Calculated properties

Q: What does r2SCAN+rVV10//rev-vdW-DF2 give for the ligand detachment step from Zn(C$_2$H$_5$)(hfac)* to Zn(C$_2$H$_5$)* + hfac* at the Rh(111) surface (hfac: hexafluoroacetylacetonate) (remark: the same calculation in rev-vdW-DF2 missed its lab check; the slab's lower magnetic state isn't used)?
A: The transition-state energy relative to the adsorbed reactant is 0.34 eV and the transition-state energy relative to the gas-phase reactant is -3.05 eV.

Q: What does r2SCAN+rVV10//rev-vdW-DF2 give for the surface reaction SiClF(ads) → SiF(ads) + Cl(ads) on C49-TiSi$_2$(021) with Si termination (lattice parameters a < c < b) (remark: the same calculation in rev-vdW-DF2 missed its lab check)?
A: The transition-state energy relative to the adsorbed reactant is 0.72 eV.

Q: What does optB88-vdW//rev-vdW-DF2 give for the surface dissociation step N$_2$H$_4$(ad) → 2 NH$_2$(ad) on ruthenium(10-11) (remark: the same calculation in rev-vdW-DF2 missed its lab check)?
A: The transition-state energy relative to the adsorbed reactant is 0.34 eV and the transition-state energy relative to the gas-phase reactant is -1.46 eV.

Task: estimate the RPBE//rev-vdW-DF2 result for c-[CCHCHCHCHCH]* → CHCHCHCHCCH* on Mo(111).
Answer: transition-state energy relative to the adsorbed reactant 0.60 eV

Q: What does r2SCAN+rVV10//rev-vdW-DF2 give for the SiHCH$_3$* fragmentation step giving CH$_3$* + SiH* on an Cu(111) slab (remark: the same calculation in rev-vdW-DF2 missed its lab check)?
A: The transition-state energy relative to the adsorbed reactant is 1.26 eV.

Task: estimate the rev-vdW-DF2 result for the reaction SiCl2SiCl3* → SiCl3* + SiCl2* on Co/Si-terminated CoSi2(110) (remark: this method missed its lab check).
Answer: transition-state energy relative to the adsorbed reactant 0.59 eV

Task: estimate the optB88-vdW//rev-vdW-DF2 result for the reaction Ir(MeCp)(chd)* → Ir(cyclo[C(CH2)CHCHCHCH])(chd)* + H* on Ir(111) (chd: 1,3-cyclohexadiene) (remark: the same calculation in rev-vdW-DF2 missed its lab check).
Answer: transition-state energy relative to the adsorbed reactant 0.71 eV and transition-state energy relative to the gas-phase reactant -0.55 eV

Q: What does r2SCAN+rVV10//rev-vdW-DF2 give for the dissociation of adsorbed CH$_2$NH into adsorbed CHNH and H on Mo/Si-terminated tetragonal MoSi$_2$(110) (remark: the same calculation in rev-vdW-DF2 missed its lab check)?
A: The transition-state energy relative to the adsorbed reactant is 0.72 eV and the transition-state energy relative to the gas-phase reactant is -1.67 eV.